DFT results

Ba2FeMoO6 in Immm; r2SCAN+U (remark: elastically unstable); D_calc 6.44 g/cm³
CoNb2S6 in P-1; r2SCAN+rVV10; D_calc 4.24 g/cm³
MgPd4Zn5 in P4/mmm; r2SCAN (remark: elastically unstable); D_calc 8.91 g/cm³
ZrRuPdAl in F-43m; r2SCAN (remark: elastically unstable); D_calc 8.50 g/cm³
Mg4Ni3In8 in P-4m2; r2SCAN; D_calc 6.42 g/cm³
Ba2Pt4Ga3Si in P-4m2; r2SCAN (remark: elastically unstable); D_calc 10.4 g/cm³
Fe2MnAl in P4/mmm; r2SCAN; D_calc 6.37 g/cm³
Ni3Cu in Cmmm; r2SCAN; D_calc 9.21 g/cm³
Co2VTe3 in P2_1/m; r2SCAN+rVV10; D_calc 6.77 g/cm³
ScTi5In2 in Amm2; r2SCAN; D_calc 5.49 g/cm³
Yb2CuGe4O12 in P-1; r2SCAN; D_calc 6.04 g/cm³
Pd3Au2Bi in P-3m1; r2SCAN; D_calc 14.6 g/cm³
La2Co3CuGe4 in P-4m2; r2SCAN; D_calc 7.76 g/cm³
Sr4MnSn3O12 in Im-3m; r2SCAN+U; D_calc 6.20 g/cm³
Sc6Ge5 in Ibam; r2SCAN; D_calc 4.85 g/cm³
Rh2PdPt6 in C2/m; r2SCAN; D_calc 18.1 g/cm³
Ag2CdGeO4 in I-4; r2SCAN; D_calc 6.93 g/cm³
ScRhPdZn in F-43m; r2SCAN; D_calc 8.76 g/cm³
Zn5Ga3Al3 in C2; r2SCAN; D_calc 5.61 g/cm³
Ti12SnBi3 in Pmmm; r2SCAN; D_calc 7.36 g/cm³
Ca2Ni4ZnSb3 in P-4m2; r2SCAN; D_calc 6.65 g/cm³
Sc3IrGa2 in P4/mmm; r2SCAN (remark: elastically unstable); D_calc 7.20 g/cm³
Sr2PtCu3As4 in P-4m2; r2SCAN; D_calc 7.53 g/cm³
Y11Ta5O28 in C2/m; r2SCAN; D_calc 6.81 g/cm³